According to rev-vdW-DF2, the (111) face of copper with one silicon atom incorporated substitutionally in its first atomic layer (remark: this method missed its lab check on pure metals) has a Si_Cu defect formation energy with chemical potentials from solid Si and solid Cu of -0.54 eV and an E$_{segr}$ from a like site at 4.1 Å depth to this site (negative if exothermic) of -0.29 eV. According to rev-vdW-DF2, S substituting for one Al atom at a depth of 2.7 Å in Al-terminated γ-TiAl(110) (indexed on the four-atom unit cell) (remark: this method missed its lab check on pure metals) has an E$_{sub}$ (S from H$_{2}$S(g) − H$_{2}$(g), Al to Al(s)) of 0.20 eV and an E$_{segr}$ from a like site at 5.5 Å depth to this site (negative if exothermic) of 0.12 eV. At the BEEF-vdW on rescaled rev-vdW-DF2 geometries level, Sb_Pt in PtSi(011) (Si-terminated, site depth 4.0 Å) (indices refer to a cell with b < a < c) (remark: the same calculation in rev-vdW-DF2 missed its lab check on pure metals; metastable, as a structure with a displaced host atom lies lower) shows a substitutional incorporation energy (Sb source: gaseous SbH$_{3}$ minus 3/2 H$_{2}$, Pt sink: crystalline Pt) of 2.73 eV. At the RPBE on rescaled rev-vdW-DF2 geometries level, B substituting for one Rh atom at a depth of 4.3 Å in Al/Rh-terminated RhAl(110) (remark: the same calculation in rev-vdW-DF2 missed its lab check on pure metals) shows a substitutional incorporation energy (B source: gaseous BH$_{3}$ minus 3/2 H$_{2}$, Rh sink: crystalline Rh) of 3.63 eV. According to rev-vdW-DF2, N in place of one Cu atom 3.5 Å below the Al-terminated θ-CuAl2(001) surface (N relaxes off the site) (remark: this method missed its lab check on pure metals; metastable, as the impurity lies lower away from the site) has a substitutional incorporation energy (N source: gaseous NH$_{3}$ minus 3/2 H$_{2}$, Cu sink: crystalline Cu) of 1.01 eV. At the BEEF-vdW on rescaled rev-vdW-DF2 geometries level, substitutional Ag at a site 4.6 Å below the Nb(110) surface (remark: the same calculation in rev-vdW-DF2 missed its lab check on pure metals) shows an Ag_Nb defect formation energy with chemical potentials from solid Ag and solid Nb of 0.68 eV. According to BEEF-vdW on rescaled rev-vdW-DF2 geometries, the Sc-terminated ScSi(010) surface with one Sc atom at 2.6 Å depth replaced by As (axes c < a < b) (remark: the same calculation in rev-vdW-DF2 missed its lab check on pure metals) has a substitutional incorporation energy (As source: gaseous AsH$_{3}$ minus 3/2 H$_{2}$, Sc sink: crystalline Sc) of 2.07 eV and an E$_{segr}$ from a like site at 4.8 Å depth to this site (negative if exothermic) of -0.19 eV. At the r2SCAN+rVV10 on rescaled rev-vdW-DF2 geometries level, a single Hf-for-Si substitution in the terminating Si plane of NbSi$_{2}$(10-12) (remark: the same calculation in rev-vdW-DF2 missed its lab check on pure metals) shows a Hf_Si defect formation energy with chemical potentials from solid Hf and solid Si of 1.32 eV and an E$_{segr}$ from a like site at 4.1 Å depth to this site (negative if exothermic) of -0.17 eV. At the rev-vdW-DF2 level, As_Ru in RuAl(100) (Al-terminated, site depth 1.3 Å) (remark: this method missed its lab check on pure metals; metastable, as the impurity lies over 1 eV lower away from the site) shows a substitutional incorporation energy (As source: gaseous AsH$_{3}$ minus 3/2 H$_{2}$, Ru sink: crystalline Ru) of 1.07 eV and an E$_{segr}$ from a like site at 4.3 Å depth to this site (negative if exothermic) of 0.73 eV. At the r2SCAN+rVV10 on rescaled rev-vdW-DF2 geometries level, substitutional I at a site 2.2 Å below the W(110) surface (remark: the same calculation in rev-vdW-DF2 missed its lab check on pure metals) shows a substitution energy of I for W (I referenced to gas-phase HI minus ½ H$_{2}$, W to solid W) of 5.42 eV and an E$_{segr}$ from a like site at 4.4 Å depth to this site (negative if exothermic) of 0.22 eV. According to RPBE on rescaled rev-vdW-DF2 geometries, W in place of one N atom 4.8 Å below the N-terminated ε-TaN(10-11) surface (W moves off-site on relaxation) (remark: the same calculation in rev-vdW-DF2 missed its lab check on pure metals; metastable, as a structure with a displaced host atom lies over 1 eV lower) has a substitution energy (W taken from solid W, N returned to gaseous NH3 minus 3/2 H2) of 9.07 eV. According to r2SCAN+rVV10 on rescaled rev-vdW-DF2 geometries, Nb substituting for one Si atom at a depth of 2.5 Å in Ni/Si-terminated NiSi(111) (indices refer to a cell with b < a < c) (remark: the same calculation in rev-vdW-DF2 missed its lab check on pure metals; a whole plane shifted sideways, so it may depend on the slab's size) has a Nb_Si defect formation energy with chemical potentials from solid Nb and solid Si of 1.19 eV and an E$_{segr}$ from a like site at 4.9 Å depth to this site (negative if exothermic) of -0.48 eV.